According to r2SCAN+rVV10 shifted to the HSE06 gap, monoclinic C₁₄H₁₀CdN₂O₅ [P2/c, monoclinic] has a refractive index at 589 nm for light polarized nearly perpendicular to the ab plane of 1.58, a real part of the refractive index for E ∥ b at 589 nm of 2.08 and a refractive index at 589 nm in a direction 4° from the a axis of 2.32.
At the r2SCAN shifted to the HSE06 gap level, Al2CO [R-3m] shows an ordinary refractive index at 589 nm of 2.37 and a refractive index at 589 nm for light polarized along c of 2.39. Experiment gives Al2CO (hexagonal, P63mc) a refractive index of 2.11 (at 589 nm, in the basal plane) and a refractive index of 2.16 (at 589 nm, along c).